PET-MAD-S 1.6 (machine-learned potential) run on BiNaSeTe (R3m, #160) finished: lowest optical phonon frequency at Γ (imaginary shown as negative) = 63.68 cm-1, isotropic average of the lattice thermal conductivity tensor at 300 K = 1.140 W/(m·K), lattice contribution to the thermal conductivity normal to the c axis at 300 K = 1.357 W/(m·K), κ_L,c(300 K) = 0.706 W/(m·K), lattice thermal conductivity (κ_xx + κ_yy + κ_zz)/3 at 300 K with one isotope per element = 1.143 W/(m·K)
HSE06 hybrid DFT run on ZnHgMg₂Te₃Se (Pm, #6) finished: calculated E_gap = 1.64 eV
DFT-LDA run on ZnSr₄ (I4/m, #87) finished: calculated E_gap = 0.00 eV
r2SCAN meta-GGA run on Al₃NPAs (P3m1, #156), P = 8 GPa (remark: without LO-TO splitting) finished: highest phonon wavenumber at q = 0 (without LO–TO splitting) = 733 cm-1